Calculated properties

W (space group Im-3m), in tension along [211], other stresses relaxed by DFT (r2SCAN) -> lateral strain normal to both the tensile axis and [01-1] at 15% elongation -2.6 %, lateral strain normal to both the tensile axis and [01-1] at 16.2% elongation -2.6 %, lateral strain normal to both the tensile axis and [01-1] at 17.5% elongation -2.6 %, lateral strain normal to both the tensile axis and [01-1] at 18.8% elongation -2.6 %, lateral strain normal to both the tensile axis and [01-1] at 20% elongation -2.4 %
Ge(100)(2×1) with 0.5 ML OH and 0.5 ML H paired on each dimer, with OH confined to one side of the row, N atom (in C6H18HfN3; bonded to 2 C and Hf; one of 3 alike) of the adsorbed product of the step O-H* + Hf(NMe2)4 → O-Hf(NMe2)3* + HNMe2, coverage 0.78 per nm² by r²SCAN ΔSCF on r²SCAN+rVV10 geometries (remark: its lab check passed, but had no case like this; the product may have lower forms) -> binding energy Eb of the nitrogen 1s level with respect to the vacuum level of the surface without adsorbates (calibrated to one measured line) 402.56 eV
free-standing Hf0.5Zr0.5O2 slab (parent phase: monoclinic P21/c, orientation: (100), cation layers: 6), Hf and Zr in alternate planes, with 2 HCl taken up on each face per 27 Å² cell by r²SCAN+rVV10 (remark: not checked against measurements) -> γ_surf (mean of both faces, relative to the crystal and free HCl at 0 K) -0.20 J/m², total energy referenced to the bulk monoclinic (P21/c) crystal and isolated HCl molecules at T = 0 K -57.4 meV per cation, ΔE per adsorbed HCl with respect to the clean film (negative when adsorption is favored) -1.940 eV
unsupported (010) nanosheet comprising 2 cationic layers of orthorhombic Pca21-ZrO2, polar axis c, in-plane lattice relaxed, with areas as cut, bare by r²SCAN+rVV10 (remark: not checked against measurements; the film left that phase as it relaxed, and what it became depends on the search; the k-mesh can miss a band edge) -> E_vac − E_VBM averaged over both surfaces 8.59 eV, χ (mean of both faces) 3.51 eV, calculated energy gap (counting any surface states) 5.08 eV
titanium mononitride (space group Fm-3m), F_i defect, under 1 bar each of HF and H2, if no compound forms by RPBE on rescaled r²SCAN geometries (remark: not checked against measurements) -> base-10 logarithm of the solid solubility of fluorine at 100 °C in atoms per matrix atom -78.6, base-10 logarithm of the solid solubility of fluorine at 400 °C in atoms per matrix atom -45.9, base-10 logarithm of the solid solubility of fluorine at 800 °C in atoms per matrix atom -30.7
a-InGaZnO4 obtained at a quenching rate of 270 K ps⁻¹, Zn atom (bonded to 4 O; 2.70 Å from the defect) at interstitial H (charge -1; as a hydroxyl; nearest metals Zn at 2.4 Å, Ga at 2.4 Å, Ga at 2.5 Å, In at 2.7 Å and Zn at 2.7 Å) by DFT (r2SCAN) (remark: not checked against measurements; a learned potential made the glass; the structure isn't a minimum in HSE06; it may ionize in a larger cell; metals trap two of the electrons, and in HSE06 such forms are almost never as stable as charge +1; without the cell's charged background, about 0.2 eV higher per unit of positive charge; with the core hole its sign may differ) -> Zn 1s BE shift (initial state only) vs. mean Zn BE of the defect-free film 0.46 eV, defect-induced initial-state shift in the Zn 1s binding energy of the same atom -0.37 eV
(0001) surface of β-Si3N4 covered by 6.0 NH2 and 6.0 NH per nm², reaction N-SiCl3* + H → N-SiCl2* + HCl (ligand's removal by a hydrogen atom; following N-H* + SiCl4 → N-SiCl3* + HCl; the grafted Si is bonded to one NH of the surface), 1.50 nm² cell by HSE06-D3(BJ)//r²SCAN+rVV10 (remark: not checked against measurements) -> binding energy before reaction (negative if bound) -0.03 eV, overall reaction energy, from separated reactants to separated products 0.27 eV, ΔE_rxn from the separated reactants to the adsorbed products, prior to desorption 0.11 eV, product desorption energy 0.16 eV
ZnCl2 in solid form, framework structure, space group I-42d, 2 formula units per primitive cell by r²SCAN+rVV10//rev-vdW-DF2 (remark: the same calculation in rev-vdW-DF2 missed its lab check on differences between like compounds; melting and decomposition are ignored) -> log₁₀(P_sat/Pa) at 25 °C -13.1, log₁₀(P_sat/Pa) at 250 °C -1.7, log₁₀(P_sat/Pa) at 300 °C -0.4, log₁₀(P_sat/Pa) at 350 °C 0.7, temperature giving 1 Torr saturation vapor pressure over the solid 702 K